Simulation summary

According to HSE06, a thin (001)-oriented layer of zirconium disulphide (ZrS<sub>2</sub>) (about 13 Å thick, with O for the outermost S) has an ionisation energy of 5.80 eV. According to HSE06, a (100)-oriented surface of barium bismuth iodide (Ba<sub>4</sub>BiI<sub>5</sub>) in Immm (10.3 Å film) has an ionisation energy of 3.54 eV. At the HSE06 level, a (11-20)-oriented surface of copper cobalt sulfide (CuCoS<sub>2</sub>) in R-3m (11.6 Å film) shows an ionisation energy of 6.19 eV. At the r2SCAN level, a (001)-oriented surface of rutile hafnium(IV) oxide (8.0 Å film) shows an ionisation energy of 5.44 eV. According to LDA, a (100)-oriented surface of K2NiF4-type calcium orthosilicate in I4/mmm (3.6 Å film) has an ionisation energy of 4.55 eV. At the PBEsol level, a (100)-oriented surface of arsenopyrite-type FeAsTe (11.2 Å film) shows an ionisation energy of 4.79 eV. According to PBEsol, a (010)-oriented surface of Sr<sub>2</sub>N<sub>2</sub>Cl in C2/c (8.1 Å film) has an ionisation energy of 1.83 eV. According to MS1, the (110) surface of Ba4SiCl4 in C2/m (13.2 Å film) has an ionisation energy of 2.65 eV. According to r2SCAN, a (001)-oriented surface of ordered Si<sub>0.5</sub>Ge<sub>0.5</sub> in Pmma (16.6 Å film, hydrogen-capped) has an ionisation energy of 4.68 eV. According to HSEsol, an ultrathin sheet of palladium selenide (Pd<sub>2</sub>Se<sub>3</sub>) in Cmcm (2 layers) has an ionisation energy of 5.54 eV. At the HSE06 level, a (110)-oriented surface of NbSeI in F-43m (9.4 Å film) shows an ionisation energy of 5.10 eV. According to r2SCAN+rVV10, a (100)-oriented surface of Ag<sub>2</sub>GaBS<sub>4</sub> in I-4 (11.0 Å film) has an ionisation energy of 5.90 eV.